monoclinic Sr7W4O19 in C2/m, no. 12, electron carriers by r²SCAN + spin-orbit coupling → thermoelectric power at 900 K and a carrier density of 1e+18 cm⁻³ -738 uV/K, thermoelectric power at 900 K and a carrier density of 1e+19 cm⁻³ -540 uV/K, thermoelectric power at 900 K and a carrier density of 1e+20 cm⁻³ -341 uV/K, thermoelectric power at 900 K and a carrier density of 1e+21 cm⁻³ -139 uV/K
CdZn4Se4S in Imm2, electrons by r²SCAN + spin-orbit coupling → thermoelectric power at 900 K and a carrier density of 1e+18 cm⁻³ -384 uV/K, thermoelectric power at 900 K and a carrier density of 1e+19 cm⁻³ -197 uV/K, thermoelectric power at 900 K and a carrier density of 1e+20 cm⁻³ -68 uV/K